YCuSnSe3 (space group P2_1/m, No. 11)
functional: r2SCAN shifted to the HSE06 gap
refractive index extrapolated to infinite wavelength: 3.11
high-frequency dielectric constant: 9.66
real refractive index (589 nm): 3.67
zero-frequency electronic birefringence Δn(0): 0.234
optical anisotropy Δn (589 nm): 0.594
energy at which direct absorption first reaches 1 per micrometre: 2.14 eV

C18H20MnN4O8 (space group P-1, No. 2)
functional: HSE06
calculated energy band gap: 2.07 eV

PdPt3Ag2 (space group P-3m1)
functional: r2SCAN
net spin moment: 0.10 Bohr magnetons per atom

ZrMo (space group Imma, No. 74)
functional: r2SCAN
average net Bader charge per Zr atom: 1.03 e
average net Bader charge per Mo atom: -1.03 e

ZnNiVO4 (space group C222_1, No. 20)
functional: r2SCAN+U shifted to the HSE06 gap
refractive index extrapolated to infinite wavelength: 2.18
high-frequency dielectric constant: 4.74
real refractive index (589 nm): 2.27
zero-frequency electronic birefringence Δn(0): 0.128
optical anisotropy Δn (589 nm): 0.156
Abbe's number: 16

Fr2MoF5 (space group P4/mmm, No. 123)
functional: r2SCAN+U
energy above hull (E_hull): 0.0 meV atom⁻¹
ρ_calc: 5.42 g/cc
E_form (SOC): -2.928 eV/atom

rubidium pentahydrogen bis(phosphate) (space group C2/c, No. 15)
functional: r2SCAN
band-gap shift per unit pressure: 176 meV/GPa
calculated band gap volume deformation potential: -3.23 eV
calculated direct band gap deformation potential ∂Eg,dir/∂ln V: -3.56 eV
incompressibility K: 18.3 GPa

half-Heusler hafnium nickel stannide
functional: r2SCAN
elastic constant C11: 265 GPa
elastic constant C12: 75.1 GPa
elastic constant C44: 81.2 GPa